Computed values

With DFT (r2SCAN), we obtain for the silver copper nickel oxide AgCuNiO4 in #10 a V/N of 12.3 Å^3/atom.
With DFT (r2SCAN), we obtain for CdZnO2 in Pmc21 a V/N of 13.6 Å^3/atom.
Calculations on CsZr2Ti3NbO13 in #11 with hybrid DFT (HSE06) yield a V/N of 14.5 Å^3/atom.
With DFT (r2SCAN), we obtain for the Hf-Mn-Ir compound Hf2Mn3Ir in #166 a V/N of 15.9 Å^3/atom.
With DFT (r2SCAN), we obtain for the strontium platinum phosphide Sr3Pt3P8 in #217 a V/N of 20.9 Å^3/atom.
Calculations on the Ba-Pd compound Ba2Pd in #141 with DFT (PBEsol) yield a V/N of 42.6 Å^3/atom.
With hybrid DFT (HSE06), we obtain for AlTiNbO6 in P42nm a V/N of 10.2 Å^3/atom.
With DFT (r2SCAN), we obtain for the yttrium indium sulfide Y4InS3 in #221 a V/N of 23.6 Å^3/atom.
Calculations on the lithium bismuth telluride LiBiTe2 in #166 with r2SCAN+rVV10 yield a V/N of 29.3 Å^3/atom.
With DFT (r2SCAN), we obtain for the barium iridium oxide BaIr2O6 in #162 a V/N of 15.1 Å^3/atom.
With r2SCAN+rVV10, we obtain for Hf4Be2GeSiTe2 in #25 a V/N of 17.9 Å^3/atom.
With r2SCAN+rVV10, we obtain for NaC4 in R-3m a V/N of 16.1 Å^3/atom.